DFT results

When a zinc substitutional (Zn_{C}) in diamond (C) (ground-state configuration in each charge state) is calculated with DFT-HSE06, the transition level above valence band (-1/-2) is 3.03 eV, the pressure coefficient of the transition level's height above the valence band (-1/-2) is 2 meV/GPa and the pressure coefficient of the transition level's depth below the conduction band (-1/-2) is 3 meV/GPa.

We ran PBE0-D3(BJ)//ωB97X-D3(BJ) on the gas-phase dissociative ionization e⁻ + SiH3F → SiH2F⁺ + H + 2 e⁻ (remark: not checked against measurements) and found that its thermochemical threshold energy at 0 K is 11.98 eV.

We ran harmonic transition-state theory on rev-vdW-DF2 on the reaction ring-C6* → chain-C6* on Al-terminated γ-TiAl(110) (chain-C6: a chain of bare carbon atoms, ring-C6: a ring of bare carbon atoms) (remark: this method missed its lab check on barriers; the surface itself rearranges) and found that its log10 of the forward rate constant in s⁻¹ (200 °C) is 7.8, its log10 of the forward rate constant in s⁻¹ (300 °C) is 8.8, its log10 of the forward rate constant in s⁻¹ (400 °C) is 9.5 and its log10 of the backward rate constant in s⁻¹ (300 °C) is -8.2.

When the reaction MoOCl4 → MoOCl3* + Cl* on W (110), bare (1.13 nm² of surface per supercell) is calculated with r2SCAN+rVV10 (remark: not checked against measurements), the reaction energy (from the separated reactants to the adsorbed products, with the surface annealed) is -7.30 eV.

We ran DFT-HSE06 on an N vacancy near the interface of SiO₂ on Si₃N₄ (3-coordinated site (all Si) in amorphous Si₃N₄, 3.1 Å away from interface 1) (remark: one site in one model) and found that its net spin moment (charge state -3) is 0.00 μB and its shortest distance across the vacancy, Si-Si (charge state -3) is 3.05 Å.

When the gas-phase reaction of NbF₅ with (CH₃)₂NNH₂ to form Nb(CH₃N(CH₃)NH)F₄ by proton transfer and HF elimination is calculated with ωB97X-D3(BJ), the Nb-F distance (reacting bond in the first reactant) is 1.87 Å, the Nb-F Mayer bond order (reacting bond in the first reactant) is 0.93, the Hirshfeld charge on the Nb in the first reactant is 1.16 e, the H-N distance (reacting bond in the second reactant) is 1.01 Å and the H-N Mayer bond order (reacting bond in the second reactant) is 0.99.

When SiH₂Cl₂ on pristine TiN(111) with an outermost Ti layer (coverage 1.08 per nm², reacted: split into SiH2 (on Ti) and 2 × Cl (on Ti), 2 Si-Cl bonds opened) is calculated with r2SCAN+rVV10 (remark: this method missed its lab check; the slab's magnetism is unchecked; the slab's magnetism is probably much exaggerated; other products may be lower), the reactive adsorption energy from the gas (negative if exothermic) is -6.63 eV.

We ran DD-PBE0 on HSE06 geometries on the oxygen–hydrogen complex (Oᵢ–Hᵢ) in beta-Si₃N₄ (charge 0, spin 1/2, about C1 symmetry, nucleus: H with 1 O at 0.97 Å, part of the defect, 0.97 Å from the atom with the most spin) (remark: this charge is never the stable one) and found that its isotropic ¹H hyperfine coupling a is -44.9 MHz, its axial ¹H hyperfine coupling b (A∥ = a + 2b) is 32.0 MHz and its net spin on the atom (in its Voronoi cell) is 0.020 electrons.

We ran PBE0-D3(BJ)//ωB97X-D3(BJ) on the gas-phase dissociative electron attachment e⁻ + ZnMe(NCO) → ZnMe⁻ + NCO (remark: not checked against measurements) and found that its thermochemical threshold energy at 0 K is 3.78 eV.

We ran B3LYP-D4/C-PCM on the first transition state in the aqueous oxidation of the Si-Ge bond of SiH2(OH)-GeH3 (a cluster model of SiGe) by HO2⁻ (3 further explicit waters, etchant at 1 mol/L, multistep oxidation; at this point: Si-O forms) and found that its Si-Ge distance (bond to the leaving group) is 2.388 Å, its magnitude of the imaginary frequency is 49 cm-1, its Si-O distance (forming bond) is 2.520 Å and its angle between the forming bond and the bond to the leaving group is 76 degrees.

We ran r2SCAN-D4//ωB97X-D3(BJ) on MoF₆ + SiH₃N(CH₃)₂ → Mo(N(CH₃)₂)F₅ + SiH₃F (ligand exchange, gas phase) (remark: not checked against measurements) and found that its reaction enthalpy at 298 K is -87.4 kJ/mol.

When a rhodium-for-zirconium substitution (Rh_{Zr}) in m-ZrO₂ (spin-polarized, total moment 3 μB at charge state +2 and 2 μB at charge state +1) is calculated with HISS (remark: the same atoms are lower as another defect; such values missed their lab check), the relaxation energy (charge +2, from the geometry of charge +1) is 1.25 eV, the Huang Rhys factor (charge +2, from the geometry of charge +1) is 31, the effective phonon energy (charge +2, along the +2/+1 configuration coordinate) is 35 meV, the relaxation energy (charge +1, from the geometry of charge +2) is 1.14 eV, the Huang Rhys factor (charge +1, from the geometry of charge +2) is 26 and the effective phonon energy (charge +1, along the +2/+1 configuration coordinate) is 38 meV.

We ran CCSD(T)//PBE0-D3(BJ) on the gas-phase reaction GeH2 → GeH + H and found that its bond dissociation enthalpy at 298 K is 288.0 kJ/mol.

When an In atom (bonded to 6 O at 2.11 to 2.34 Å) in amorphous ternary oxide containing indium and zinc in a mole ratio of 2 to 1 (defect-free, melt-quenched sample 1) is calculated with r2SCAN with semicore states (remark: such values missed their lab check, which had only other elements; a learned potential made the glass), the quadrupole coupling C_Q of ¹¹⁵In is 210 MHz.

When antipolar orthorhombic (Pbca) Hf0.5Zr0.5O2 with Mg on 6.25% of the cation sites and compensating vacancies on 3.12% of the O sites (stress-free, one quasi-random Hf15Zr15Mg2O62 cell) is calculated with DFT (LDA) (remark: not checked against measurements), the shortest edge of the pseudocubic cell is 4.973 Å, the middle edge of the pseudocubic cell is 5.042 Å and the longest edge of the pseudocubic cell is 5.151 Å.

We ran B2GP-PLYP-D3(BJ)//ωB97X-D3(BJ) on gaseous MoO(NH2) (name: amidooxomolybdenum) (remark: the doublet is spin-contaminated, so the true gap may differ much) and found that its electronic energy of the doublet relative to the quartet is 0.55 eV.

When the etch step (*O)2SiF2 + CF2(g) → (*O)SiF2-CF2-*O (CF2 inserting into the Si-O back bond; once the site has reacted with 1 HF) on fluorine-covered α-cristobalite SiO₂(101) at 4.9 F atoms/nm² (simulation box with 1.63 nm² in-plane area) is calculated with transition-state theory on rev-vdW-DF2//r2SCAN+rVV10 (remark: r2SCAN+rVV10 missed its lab check on barriers), the log10 of the rate of crossing the barrier in s⁻¹ (from the gas at 1 Torr, per free site, 25 °C) is -5.0, the log10 of the rate of crossing the barrier in s⁻¹ (from the gas at 1 Torr, per free site, 250 °C) is -2.6, the log10 of the rate of crossing the barrier in s⁻¹ (from the gas at 1 Torr, per free site, 600 °C) is -1.1, the log10 of the rate constant of crossing the barrier in s⁻¹ (from the adsorbed state, 25 °C) is 2.7 and the log10 of the rate constant of crossing the barrier in s⁻¹ (from the adsorbed state, 250 °C) is 5.9.

When an O atom (bonded to 2 Si at 1.67 to 1.70 Å, 1 Zr at 2.48 Å and 1 Hf at 2.53 Å; 0.3 Å into the amorphous SiO2 from the interface) in a stack of layer of (100)-oriented o-Hf₀.₅Zr₀.₅O₂ with an amorphous SiO₂ underlayer is calculated with HSE06 ΔSCF (remark: atoms' shifts narrowly missed their lab check; one small model of the interface; the alloy is an ordered stand-in; includes this model's interface dipole), the core-level O 1s binding-energy shift (relative to the mean line inside the orthorhombic Hf0.5Zr0.5O2) is 2.56 eV.

We ran DFT-r2SCAN on the bound I–vacancy pair, with the vacancy on the Al site, in Al₃Sc [Pm3̄m, no. 221] (I coordination: 4 Sc + 8 Al) and found that its vibrational energy ħω of I in the fixed host (lowest of three modes) is 9 meV, its vibrational energy ħω of I in the fixed host (middle of three modes) is 15 meV and its vibrational energy ħω of I in the fixed host (highest of three modes) is 15 meV.

When a hafnium-for-germanium substitution (Hf_{Ge}) in zincblende Ge₀.₅Si₀.₅ (ordered host, charge-neutral defect with hafnium relaxed off-center) is calculated with DFT-HSE06 (remark: from a small supercell, whose images affect the defect strongly), the on-site force constant of Hf (softest direction) is 5.0 eV/Å², the on-site force constant of Hf (intermediate direction) is 17.5 eV/Å² and the on-site force constant of Hf (stiffest direction) is 17.5 eV/Å².

When the ligand redistribution ScCl₃(g) + AlH₃(g) → ScHCl₂(g) + AlH₂Cl(g) is calculated with CCSD(T)//ωB97X-D3(BJ) (remark: not checked against measurements), the reaction enthalpy at 298 K is 60.2 kJ/mol.

We ran HSE06 on r2SCAN geometries on an O atom (bonded to 1 In, 1 Ga and 1 Zn at 1.83 to 2.13 Å) in amorphous In-Ga-Zn oxide (In:Ga:Zn = 2:2:1) (defect-free, quenched sample 8) (remark: such values missed their lab check; a learned potential made the glass) and found that its quadrupole coupling C_Q of ¹⁷O is 6.23 MHz.

We ran ωB97M-V/SMD//B3LYP-D4 with 12 explicit outer waters on the neutral complex [OsO₄(H₂O)] in water (TBP geometry, singlet) (remark: a relaxation didn't converge) and found that its total intrinsic atomic orbital charge on the outer waters is 0.08 e.

When an O atom (bonded to C, and to Hf of the surface) of intact adsorbed HCOOH on pristine (1̄11) facet of m-HfO₂ (surface coverage 0.76 nm⁻²) is calculated with PBEsol ΔSCF on r2SCAN+rVV10 geometries (remark: not checked against measurements; at best metastable, as a reacted form is lower), the core-level O 1s binding-energy shift (relative to O bonded to C in gaseous HCOOH) is -2.50 eV.